At the r2SCAN+rVV10 level, the ligand transfer F* + AlCl(CH3)2 → CH3* + AlFCl(CH3), which hands CH3 to a top Ga atom (originally bonded to 5 F) on GaF3(01-12) at its fivefold site (2.01 nm² cell) (remark: this method missed its lab check on barriers) shows a barrier height measured from the adsorbed state of 0.31 eV, an ETS − E_separated reactants of -2.03 eV, a reverse barrier height referenced to the adsorbed products of 0.79 eV and an overall activation energy with desorption included, taken as the largest climb from any state to a later one of 2.43 eV. According to r2SCAN molecular dynamics, one impact of a neutral 25 eV Ar atom on Si(100)-(2×1) surface with all dimers doubly occupied by Cl (one per dimer atom) (incident along the normal, on a line that passes 0.51 Å from Cl 1.9 Å above the top and 0.27 Å from Si at the top, slab at 0 K, depths below the host's highest atom, negative above it) (remark: one trajectory, not a mean) has a distance of the incident particle from the nearest target atom 45.9 fs into the simulation of 2.81 Å, a distance of the incident particle from the nearest target atom 63.7 fs into the simulation of 2.45 Å, a distance of the incident particle from the nearest target atom 87.9 fs into the simulation of 2.86 Å, a distance of the incident particle from the nearest target atom 116 fs into the simulation of 2.75 Å, a distance of the incident particle from the nearest target atom 200 fs into the simulation of 3.55 Å and a distance of the incident particle from the nearest target atom 242 fs into the simulation of 3.91 Å. At the r2SCAN on HSE06 geometries level, Ti on Si's site in β-Si3N4 (space group P63/m) (charge -1, spin 1/2, about Cs symmetry, nucleus: Si with 4 N at 1.68 to 1.76 Å, 3.0 Å from the atom with the most spin, mean of 2 alike) shows a net spin within the atom's Voronoi cell of 0.018 electrons. At the r2SCAN+rVV10 level, polar o-ZrO₂ with 6.25% of the cations replaced by Y and 1.56% of the O sites left vacant as compensation (ε_biax = +3%, (001) film, one Zr₃₀Y₂O₆₃ SQS, monodomain, axes: 1 long, 3 along P (P = 0 in fluorite)) (remark: not checked against measurements) shows a piezoelectric tensor component e33 of -2.42 C/m², a piezoelectric tensor component e31 of -3.64 C/m², a piezoelectric tensor component e32 of -2.41 C/m², a piezoelectric tensor component e15 of -0.66 C/m² and a piezoelectric tensor component e24 of 0.39 C/m². At the r2SCAN-D4//ωB97X-D3(BJ) level, the gas-phase dissociative electron attachment e⁻ + GeCl(OMe) → Ge(OMe)⁻ + Cl (remark: not checked against measurements) shows a minimum energy thermochemically required for the reaction at 0 K of 3.51 eV. At the DFT (r2SCAN) level, an H atom (neighbours In at 1.74 Å (which has 4 O); nearest O at 2.37 and 2.60 Å) at interstitial H (charge -1; as H on metal; nearest metals In at 1.7 Å, Zn at 2.4 Å, Zn at 2.4 Å, Zn at 2.5 Å and In at 2.8 Å) in amorphous oxide with a metal composition of In:Ga:Zn = 3:1:2 (remark: such values missed their lab check, which had only other elements; a learned potential made the glass; usually not the lowest form at this charge) shows a C_Q (e²qQ/h) of ²H of 0.058 MHz and a ηQ of 0.10. At the ωB97M-V//ωB97X-D3(BJ) level, gaseous Cu(PH3) (name: (phosphine)copper) shows a Cu 4s character of the orbital vacated on vertical ionization of 78 %, a P 3s character of the orbital vacated on vertical ionization of 7 %, a P 3p character of the orbital vacated on vertical ionization of 6 %, a vacated-MO fraction outside the free atoms' occupied AO shells (vertical ionization) of 8 % and an RMS radius of the orbital vacated by vertical ionization of 2.0 Å. According to rev-vdW-DF2, substitutional I at a top-layer Si site of the Si-terminated ZrSi₂(021) surface (axes c < a < b, I relaxes off the site) (remark: this method missed its lab check on pure metals) has an I_Si defect formation energy with chemical potentials fixed by gas-phase HI minus ½ H₂ for I and the elemental solid for Si of -2.03 eV and a segregation energy relative to the equivalent site 5.6 Å below the surface (negative if this site is favored) of -4.82 eV.